Calculated properties

[MACE-MPA-0 (machine-learned potential)] RbKNaSb (P-3m1), (10-10) surface, 14.6 Å film: specific surface energy = 0.4 J m⁻²
[r²SCAN+SOC] tetragonal Ti2Nb5Mo (I4/mmm), Hf atom occupying a Nb lattice site (14-fold site), substitution level 1/20 (remark: doubtful: it includes the strain energy of another functional's geometry): substitutional energy = 0.1 eV
[r²SCAN-L] Ca4SnP (P4/mmm), neutral Ca-on-Sn antisite, 24-atom cell, from the pure elements (remark: doubtful: it includes the strain energy of another functional's geometry): E_form = 5.4 eV
[MACE-MPA-0 (machine-learned potential)] YNi4GaAl2 (R-3m), (10-10) surface, 3.5 Å film: specific surface energy = 1.5 J m⁻²
[r2SCAN] monoclinic Cd5HgSe6 (Cm): lattice parameter along the a axis = 16.05 Å, b lattice parameter = 4.347 Å, c-axis lattice parameter = 10.34 Å
[r2SCAN] tetragonal FrLiPo (P4/nmm), (100) surface, film thickness 10.3 Å: specific surface energy = 0.2 J m⁻²
[PBEsol] monoclinic Mg3ZnS2Se2 (Pm): mean atomic volume = 23 Å³/atom
[PBEsol] triclinic V9Te7Se (P1): theoretical E_gap = 0.0 eV
[r2SCAN] γ-Y2Si2O7, In atom occupying a Si lattice site, substitution level 1/8: lattice parameter along the a axis = 4.797 Å, b lattice parameter = 10.95 Å, c-axis lattice parameter = 5.638 Å, ⟨dNN⟩ (dopant site, 4-fold coordination) = 2.025 Å, relative change in volume per atom = 3.736 %
[PBEsol] tetragonal RbCuC2 (P4_2/mmc), neutral Rb self-interstitial, pure-element reservoirs, 32-atom supercell: E_form = 0.2 eV
[HSE03] orthorhombic ordered Ta0.75Nb0.25W (Pmmm), neutral Ta vacancy (site 2 of 2), 32-atom simulation cell: electronic density of states near the Fermi level (within about 0.4 eV) = 0.696 states/eV per atom
[SevenNet-l3i5+D3(BJ) (machine-learned potential)] monoclinic LaAlTaNbO8 (P2): heat of formation = -2.9 eV/atom
[MACE-MPA-0+D3(BJ) (machine-learned potential)] Hf3Zr2Se10 (C2/m): shear modulus (VRH average) = 24.68 GPa, Young's modulus (Voigt–Reuss–Hill average) = 58.31 GPa, ν_VRH = 0.181
[HSE06] cubic Au4Al (P2_13), (001) surface, film thickness 6.9 Å (remark: doubtful: it includes the strain energy of another functional's geometry): specific surface energy = 1.1 J m⁻²
[r²SCAN+D3(BJ)-ATM] monoclinic BaInTaO5 (C2/c), (110) surface, film thickness 11.0 Å: specific surface energy = 0.9 J m⁻²
[HSE06] MgTiN2 (R-3m), (10-10) surface, 3.5 Å film: theoretical E_gap = 1.7 eV